Calculated properties

When B₂Mo₅Si (T2) (pressure: 10 GPa) is calculated with PBEsol, the density of electronic states g(E) within roughly 0.4 eV on either side of the Fermi level is 0.597 states/eV per atom.
We ran r2SCAN on C₃GeSi₃Sn (Cm) and found that its minimum first-shell coordination distance d_min of Ge is 2.271 Å and its maximum first-shell bond length around germanium is 2.496 Å.